Computed values

Q: What does vdW-DF3-opt2 give for In2S3 (I4_1/amd) (remark: doubtful: it includes the strain energy of another functional's geometry)?
A: The E_form is -0.67 eV atom⁻¹.
Experimentally, it has a formation enthalpy of -355.6 kJ/mol (298 K).

Q: What does mBEEF give for CaMo2O6 (C2/m) (remark: doubtful: it includes the strain energy of another functional's geometry)?
A: The E_form is -2.46 eV atom⁻¹.

Task: estimate the r²SCAN+D4 result for As4TeS5 (Cm) (remark: doubtful: it includes the strain energy of another functional's geometry).
Answer: E_form -0.12 eV atom⁻¹

Q: What does MACE-MPA-0 (machine-learned potential) give for BaCuBi (I4_1md)?
A: The E_form is -0.53 eV atom⁻¹.

Q: What does r²SCAN+SOC give for HgZnSeTe (Pmn2_1)?
A: The E_form is -0.46 eV atom⁻¹.

Q: What does OFR2 give for Bi2Ge3O9 (P6_3/m) (remark: doubtful: it includes the strain energy of another functional's geometry)?
A: The E_form is -1.55 eV atom⁻¹.

Q: What does DFT-PBEsol give for LaPuBr6 (P-3)?
A: The E_form is -1.96 eV atom⁻¹.

Task: estimate the vdW-DF result for LuScV2O8 (I-4) (remark: doubtful: it includes the strain energy of another functional's geometry).
Answer: E_form -3.14 eV atom⁻¹

Task: estimate the MACE-MPA-0 (machine-learned potential) result for CdSnO3 (Pnma).
Answer: E_form -1.56 eV atom⁻¹

Task: estimate the SCAN+rVV10 result for Au2InBSe4 (I-4).
Answer: E_form -0.13 eV atom⁻¹

Q: What does vdW-DF3-opt2 give for Ta3Zr3GaBi2 (P-62m) (remark: doubtful: it includes the strain energy of another functional's geometry)?
A: The E_form is -0.14 eV atom⁻¹.

Q: What does r²SCAN+D4 give for Mg2Ga2Al3 (C2/m) (remark: doubtful: it includes the strain energy of another functional's geometry)?
A: The E_form is -0.06 eV atom⁻¹.

Q: What does DFT-PBEsol give for Ti4Co16Cu3Ni (P-43m)?
A: The E_form is -0.11 eV atom⁻¹.

Task: estimate the DFT-r2SCAN result for Cu3Au2Sn (C2).
Answer: E_form 0.01 eV atom⁻¹

Q: What does r²SCAN+SOC give for Ca4PBr5 (C2/m) (remark: doubtful: it includes the strain energy of another functional's geometry)?
A: The E_form is -2.22 eV atom⁻¹.

Q: What does DFT (LDA) give for ZrSbSe (Immm) (remark: doubtful: it includes the strain energy of another functional's geometry)?
A: The E_form is -1.00 eV atom⁻¹.

Q: What does DFT-r2SCAN give for Sr6Pt2Au (P-31m)?
A: The E_form is -0.67 eV atom⁻¹.

Task: estimate the optPBE-vdW result for MoP (Pnma).
Answer: E_form -0.53 eV atom⁻¹

Task: estimate the BLYP result for LaInOSe2 (P4/nmm) (remark: doubtful: it includes the strain energy of another functional's geometry).
Answer: E_form -1.86 eV atom⁻¹

Q: What does DFT-PBEsol give for VW3N4 (Imm2)?
A: The E_form is -0.61 eV atom⁻¹.

Q: What does DFT-HSE06 give for Cd3MgZn2Se5Te (Cm)?
A: The E_form is -0.85 eV atom⁻¹.

Task: estimate the GAM result for Ti2TaRu3 (Cmmm) (remark: doubtful: it includes the strain energy of another functional's geometry).
Answer: E_form -0.59 eV atom⁻¹

Q: What does DFT-HSE06 give for La2Ni2O5 (P42/m)?
A: The E_form is -2.50 eV atom⁻¹.

Q: What does SevenNet-0 (machine-learned potential) give for Mg6Sc6Zr2Ti (Fmmm)?
A: The E_form is -0.02 eV atom⁻¹.